Computed values

* wurtzite AlN [P63mc], Li on Al's site, charge 0, spin 1, about Cs symmetry, nucleus: Al with 4 N at 1.87 to 1.89 Å, 1.89 Å from the atom with the most spin, mean of 2 alike: DD-PBE0 on HSE06 geometries (remark: the sign means little, as η is near 1) quadrupole coupling eQVzz/h of ²⁷Al -3.75 MHz
* hydroxylated m-HfO<sub>2</sub>(001) slab with 7.6 bridge-bonded OH per nm² of surface, C atom (in C5H7O2; bonded to 3 H and C; one of 2 alike) of reacted acetylacetone (enol) (split into C5H7O2 (on Hf) and H (on O)), θ = 0.95 nm⁻²: HSE06 ΔSCF on r2SCAN+rVV10 geometries (remark: not checked against measurements; other products may be lower) core-level C 1s binding-energy shift (relative to C bonded to 3 H and C in gaseous Hacac, a mean over 2 such atoms) -1.16 eV
* Ru(hfac)2(CO)2 adsorbed on Ru(0001) precovered with 13.2 Al per nm², 1.59 nm² cell, hfac: hexafluoroacetylacetonate: rev-vdW-DF2 (remark: the surface itself rearranges; an adsorbed state may be short-lived; the search may have missed a lower arrangement of the layer) longest C-C bond length within the adsorbate 1.54 Å, longest C-F bond length within the adsorbate 1.38 Å
* La on Nb's site in amorphous NbN, mean over sites: RPBE on r2SCAN geometries (remark: not checked against measurements; a learned potential made the glass; only 2 sites gave a value; sites were chosen for an easy hop of the host's atom) barrier to hop into a neighbouring Nb vacancy 0.69 eV, activation energy of the vacancy hop relative to Nb's own (barrier difference less binding) -1.41 eV